First-principles data

Within sX-LDA, the (100) surface of BaFe2Se4 [I4/m] (11.5 Å film) is found to have a maximum local spin moment of 4.268 μB.

VIn₂AlO₆ [R3] was studied in r²SCAN+rVV10, where its maximum local spin moment equals 1.630 μB.

A (110)-oriented surface of K₂MnH₆ [Fm3̄m] (slab thickness = 8.6 Å) was studied in MS0, where its maximum local spin moment equals 3.004 μB.

Within BLYP+SOC, a zinc substitutional on aluminum (site 1 of 4) in NiCu₃Al₂ [P3m1] (25% Zn doping) is found to have a maximum local spin moment of 0.076 μB and a highest atom-resolved orbital moment m_L in absolute value of 0.011 μB.

Within r²SCAN+rVV10, CaNi₂P₂O₈ [R3̄] is found to have a maximum local spin moment of 1.701 μB.

Within PBEsol+U, the (010) surface of Sc2MnNiO6 [P21/c] (10.7 Å film) (remark: not the ground state) is found to have a maximum local spin moment of 2.993 μB.

A niobium substitutional on copper in delafossite YCuO₂ [R3̄m] (25% Nb doping) was studied in PBEsol (remark: doubtful: the cells may differ in a second way, such as a distortion that only some of them made, so their differences needn't come from the stated change), where its maximum local spin moment equals 0.785 μB.

Within LDA, Mn2AgAuCu2Al2 [P-4m2] is found to have a maximum local spin moment of 3.329 μB, a MAE (positive for easy axis) of 0.012 meV/atom, a magnetocrystalline anisotropy energy density (positive for an easy axis) of 0.134 MJ/m³ and an orbital magnetic moment μ_L of the most magnetic species of 0.010 μB.